First-principles data

W (tungsten) (space group Im3̄m), Mo impurity on the (110) surface, unreconstructed vicinal (5 4 1̄) surface, steps along [11̄1], terrace width 11.6 Å, one Mo per 8.2 Å of step length, Mo adatom at a terrace site | DFT (PBEsol) (remark: converged only to about 0.04 eV) | ΔΦ relative to the clean surface: -0.45 eV
Cu (copper) (space group Fm3̄m), atomic iodine adsorbed on the (111) surface, I adsorbed at the close-packed B step (triangular microfacet) of unreconstructed stepped (332) with 11.7 Å wide terraces, coordinated to 2 edge, 2 terrace and 1 step-base Cu, one adsorbate every 7.6 Å along the step | DFT (PBEsol) (remark: converged only to about 0.04 eV) | ΔΦ relative to the clean surface: -0.06 eV
Al (aluminum) (space group Fm3̄m), Cu impurity on the (111) surface, substitutional Cu in the topmost Al layer at the base of a close-packed step (type B, triangular microfacet), Cu–Cu spacing 8.5 Å along the step, unreconstructed vicinal (332) with 13.1 Å terraces | DFT (PBEsol) (remark: converged only to about 0.04 eV) | ΔΦ relative to the clean surface: -0.01 eV